{"compound": "CsSr2Cr2F11", "space_group": "I4/mmm", "method": "r2SCAN+U", "formation energy relative to the convex hull [meV per atom]": 2, "calculated density [g/cm^3]": 4.08}